DFT results

HSE06 on r²SCAN geometries gives a Zn atom (bonded to 4 O; 3.68 Å from the defect) at interstitial H (charge -1; as H on metal; nearest metals Zn at 1.7 Å, Zn at 1.7 Å, Zn at 2.6 Å, Zn at 2.8 Å and Zn at 3.3 Å) in InGaZnO4 with an amorphous structure (remark: such values missed their lab check; a learned potential made the glass; usually not the lowest form at this charge; includes a lasting rearrangement of the glass) a QCC C_Q for Zn-67 of -21.1 MHz.